missing O atom with Cl added, near the boundary of amorphous Al2O3 on amorphous InGaZnO4, 2.0 angstroms inside the Al2O3 (amorphous) from interface 1 / r²SCAN (remark: one site in one model; not checked against measurements) / energy required to remove the Cl atom to a free neutral atom at fixed defect charge +1 4.29 eV
missing O atom with Cl added, near the boundary of amorphous SiO2 on amorphous InGaZnO4, 0.8 angstroms inside the InGaZnO4 (amorphous) from interface 1 / HSE (remark: one site in one model; not checked against measurements) / energy required to remove the Cl atom to a free neutral atom at fixed defect charge +1 4.34 eV